{"compound": "rhombohedral Nb6Zn7", "space_group": "R-3m", "method": "PBEsol", "D(E) averaged from about 0.4 eV below to about 0.4 eV above E_F [states/eV per atom]": 0.631}
{"compound": "Cu3Au-type MnPt3", "system": "NSP calculation", "method": "PBEsol", "D(E) averaged from about 0.4 eV below to about 0.4 eV above E_F [states/eV per atom]": 1.868, "energy relative to the FM-initialized state [meV per Mn atom]": 1230}
{"compound": "GeBiSbTe4", "space_group": "C2/m", "system": "-1% biaxial strain in the (010) plane", "method": "PBEsol", "remark": "doubtful: the average over energy may be far from the value at the Fermi level itself, and can even change the other way", "D(E) averaged from about 0.4 eV below to about 0.4 eV above E_F [states/eV per atom]": 0.441}
{"compound": "monoclinic MoTe2 (molybdenum(IV) telluride)", "space_group": "P21/m", "system": "+2% (001) biaxial strain", "method": "PBE+D3(BJ)", "D(E) averaged from about 0.4 eV below to about 0.4 eV above E_F [states/eV per atom]": 0.384, "total energy per atom referenced to zero strain [meV per atom]": 8.974, "mean in-plane stress (negative in compression) [GPa]": 3.003}
{"compound": "trigonal MoReS8Ti2", "space_group": "P3m1", "system": "strained +6.75% in shear between [11-20] and [1-100]", "method": "PBEsol", "remark": "doubtful", "D(E) averaged from about 0.4 eV below to about 0.4 eV above E_F [states/eV per atom]": 0.342}
{"compound": "cubic Al7Ni3", "space_group": "Im-3m", "method": "PBE", "remark": "doubtful", "D(E) averaged from about 0.4 eV below to about 0.4 eV above E_F [states/eV per atom]": 0.247}
{"compound": "hexagonal Cu3O2Se", "space_group": "P-6m2", "method": "LDA", "remark": "doubtful", "D(E) averaged from about 0.4 eV below to about 0.4 eV above E_F [states/eV per atom]": 0.510}
{"compound": "ReWS4", "space_group": "P-3m1", "method": "PBE+D3(BJ)", "remark": "doubtful", "D(E) averaged from about 0.4 eV below to about 0.4 eV above E_F [states/eV per atom]": 0.451}
{"compound": "trigonal Al4In2N5P", "space_group": "P3m1", "method": "optB88-vdW", "D(E) averaged from about 0.4 eV below to about 0.4 eV above E_F [states/eV per atom]": 0.122}
{"compound": "monoclinic CGe2Si3", "space_group": "Cm", "system": "(010)-plane biaxial strain: +2%, cell clamped out of plane", "method": "WC", "D(E) averaged from about 0.4 eV below to about 0.4 eV above E_F [states/eV per atom]": 0.147}
{"compound": "orthorhombic As2LaLiV", "space_group": "Pmmm", "system": "NSP calculation", "method": "WC", "D(E) averaged from about 0.4 eV below to about 0.4 eV above E_F [states/eV per atom]": 0.910}
{"compound": "trigonal Mo5N8W3", "space_group": "P-3m1", "system": "under 6 GPa pressure", "method": "PW91", "D(E) averaged from about 0.4 eV below to about 0.4 eV above E_F [states/eV per atom]": 0.384}
{"compound": "trigonal HfSe10Ti4", "space_group": "P-3m1", "system": "-0.75% (0001) biaxial strain", "method": "PBE+D3(BJ)", "D(E) averaged from about 0.4 eV below to about 0.4 eV above E_F [states/eV per atom]": 0.300, "total energy per atom referenced to zero strain [meV per atom]": 1.224, "mean in-plane stress (negative in compression) [GPa]": -1.026}
{"compound": "monoclinic C5Ge2Si5", "space_group": "Cm", "method": "r²SCAN+D3(BJ)", "D(E) averaged from about 0.4 eV below to about 0.4 eV above E_F [states/eV per atom]": 0.119}
{"compound": "trigonal CoIrRu", "space_group": "P3m1", "method": "PBE", "D(E) averaged from about 0.4 eV below to about 0.4 eV above E_F [states/eV per atom]": 1.190, "maximum atom-resolved spin moment [Bohr magnetons]": 1.367}
{"compound": "Fe9NiPd2", "space_group": "P4/mmm", "method": "AM05", "D(E) averaged from about 0.4 eV below to about 0.4 eV above E_F [states/eV per atom]": 0.987, "near-E_F spin polarization [%]": -59.24, "maximum atom-resolved spin moment [Bohr magnetons]": 2.797}